amorphous In-Zn oxide (In:Zn = 1:5), O atom (bonded to 2 In and 2 Zn; 3.70 Å from the defect) at an O vacancy (charge +2; the missing O was bonded to 2 In and 2 Zn; nearest metals Zn at 2.3 Å, Zn at 2.4 Å, In at 2.4 Å, In at 2.7 Å and Zn at 2.9 Å) by HSE06 on r2SCAN geometries (remark: such values missed their lab check; a learned potential made the glass) -> C_Q(¹⁷O) 2.52 MHz
NH$_{2}$ on the clean SrO-terminated tetragonal SrTiO$_{3}$(001) surface, molecularly adsorbed at 0.83 per nm² by r2SCAN+rVV10 (remark: the real surface's reconstruction is left out) -> deformation energy of the surface 0.12 eV, distortion energy of the adsorbate, E$_{dist}$,ads 0.01 eV, E$_{int}$ between the deformed adsorbate and surface -0.84 eV, nonlocal correlation contribution to the adsorption energy (dispersion) -0.10 eV, ΔZPVE upon adsorption 0.10 eV, harmonic wavenumber of the highest-frequency adsorbate mode 3524 cm^-1
gas-phase dissociation Ti(CH2tBu)Cl3⁺ → Ti(CH2tBu)Cl2⁺ (rearranged) + Cl by ωB97M-V//ωB97X-D3(BJ) (remark: not checked against measurements; the ion is at best metastable) -> dissociation energy (T = 0 K) 2.09 eV
Ge(001)-(2×1) with no spectator adsorbates around the reaction site, reaction Ga(C2H5)2* → GaC2H5* + H* + C2H4(g) (β-hydride elimination; the group's β H atom goes to a surface Ge atom that is three or more bonds from its site) at the two atoms of one dimer (Ge-Ga(C2H5)2 and Ge-H), A = 2.56 nm² per surface cell by rev-vdW-DF2//r2SCAN+rVV10 (remark: not checked against measurements; the surface rearranged as it relaxed) -> energy of reaction to the separated products 0.67 eV, E$_{rxn}$, adsorbed final state, no desorption 0.34 eV, desorption energy of the gaseous product 0.33 eV
amorphous Si3N4 with 4.3 NH2 and 4.3 NH per nm², reaction NH2* + H2S → SH* + NH3 (surface group's replacement), in-plane supercell area of 1.16 nm² by RPBE//r2SCAN+rVV10 (remark: not checked against measurements; its edge-sharing tetrahedra may be unusually reactive; one patch of a glass that a learned potential made) -> overall reaction energy ΔE (isolated reactants → isolated products) -0.08 eV
Si$_{2}$Ti (space group Cmcm, no. 63), argon trapped by the silicon vacancy, lowest-energy Si site, Ar coordinated by 4 Ti and 8 Si by r2SCAN -> energy quantum of the softest of the three localised argon vibrations with the host held fixed 19 meV, Ar LVM energy (middle of 3 modes, fixed host) 30 meV, highest of the three localised-mode energies of argon (frozen host) 30 meV
amorphous In-Zn-O with In:Zn = 1:3, O atom (of a hydroxyl; neighbours Zn at 1.99 Å (which has 4 O), In at 2.22 Å (4 O), Zn at 2.42 Å (5 O); H at 0.978 Å; 0.98 Å from the defect) at interstitial H (charge -1; as a hydroxyl; nearest metals Zn at 2.5 Å, In at 2.5 Å, Zn at 2.6 Å, In at 2.7 Å and Zn at 2.7 Å) by LAK ΔSCF on r2SCAN geometries (remark: a learned potential made the glass; it may ionize in a larger cell; metals trap two of the electrons, and in HSE06 such forms are almost never as stable as charge +1; without the cell's charged background, about 0.2 eV higher per unit of positive charge) -> O 1s chemical shift in binding energy, referenced to the average of all O sites in the defect-free film 0.42 eV
amorphous HfO2 on amorphous In2O3, added F atom (bonded to 2 Hf at 2.11 Å with an angle of 139°; 5.5 Å into the amorphous HfO2 from the interface) at an O vacancy with added F (charge +1; 5.5 Å into the amorphous HfO2 from the interface) in a stack by r2SCAN ΔSCF on HSE06 geometries (remark: atoms' shifts narrowly missed their lab check; one small model of the interface) -> F 1s peak position (binding energy, amorphous In$_{2}$O$_{3}$ VBM at zero, calibrated to one experimental peak) 684.08 eV
MgO (space group Fm-3m), F on O's site next to N on O's site, charge 0, atom: F with 6 Mg at 2.14 to 2.28 Å, part of the defect by r2SCAN -> net Bader charge on F in the ground state -0.94 e
Al$_{2}$Pt (space group Fm$\bar{3}$m, no. 225), fluorite structure, equibiaxial tensile strain in the (110) plane, relaxed along the plane normal by r2SCAN -> energy relative to the unstrained crystal at 0.8% in-plane biaxial strain 1.3 meV/atom, energy relative to the unstrained crystal at 2% in-plane biaxial strain 7.5 meV/atom, energy relative to the unstrained crystal at 3% in-plane biaxial strain 15.4 meV/atom
Al(CH$_{3}$)$_{2}$F* → Al(CH$_{3}$)$_{2}$* + F* on Al/Ru-terminated RuAl(110) by RPBE//rev-vdW-DF2 -> activation energy from the adsorbed reactant 0.72 eV, transition-state energy referenced to the vapour-phase reactant -0.09 eV
Ni (space group Fm$\bar{3}$m, no. 225), sheared along [$\bar{1}$$\bar{1}$2] on (111), cell otherwise free to relax by PBEsol -> ΔV/V$_{0}$ at shear strain γ = 1.4% 0.0 %, ΔV/V$_{0}$ at shear strain γ = 3.5% 0.1 %, ΔV/V$_{0}$ at shear strain γ = 7% 0.2 %, ΔV/V$_{0}$ at shear strain γ = 10.5% 0.5 %, ΔV/V$_{0}$ at shear strain γ = 14% 0.8 %